Simulation summary

Task: estimate the HSE06 on r2SCAN geometries result for P63mc 4H-SiC with 6.25% N occupancy of the Si sublattice (3.0×10²¹ cm⁻³) (ordered neutral k-site dopants, 4 C neighbors, undoped-host lattice (r2SCAN), site sym. m, w/o SOC) (remark: not checked against measurements; another form is close in energy, and other methods may prefer it).
Answer: CBM shift upon doping, with host-core alignment 0.172 eV, spectral weight P_Km(k) of the conduction band edge state 90 %, N share of the CB edge 1.6 % and CBM spin splitting (minority − majority) 0.032 eV

Task: estimate the LAK on r2SCAN geometries result for hexagonal GaN (P63mc) in which Cd substitutes for 1.39% of the Ga (dopant concentration 6.1×10²⁰ cm⁻³) (neutral dopants arranged periodically, fixed undoped r2SCAN cell, without spin-orbit interaction) (remark: not checked against measurements; its carriers are neither clearly free nor bound).
Answer: CBM shift upon doping, with host-core alignment 0.020 eV, spectral weight P_Km(k) of the conduction band edge state 100 %, Cd share of the CB edge 0.8 % and CBM spin splitting (minority − majority) 0.008 eV

Task: estimate the HSE06 on r2SCAN geometries result for cubic SiC (3C, F-43m) with 3.12% of the carbon atoms replaced by aluminum (1.5×10²¹ cm⁻³) (neutral dopants arranged periodically, fixed undoped r2SCAN cell, without spin-orbit interaction) (remark: not checked against measurements).
Answer: CBM shift upon doping, with host-core alignment 0.029 eV, spectral weight P_Km(k) of the conduction band edge state 96 %, Al share of the CB edge 2.8 % and CBM spin splitting (minority − majority) 0.017 eV

Task: estimate the LAK on r2SCAN geometries result for 3C-SiC (F-43m) with Bi on 1.56% of the C sites (7.6×10²⁰ cm⁻³) (periodic array of neutral dopants, at the undoped r2SCAN lattice, no spin-orbit coupling) (remark: not checked against measurements).
Answer: CBM shift upon doping, with host-core alignment -0.123 eV, spectral weight P_Km(k) of the conduction band edge state 96 % and Bi share of the CB edge 2.1 %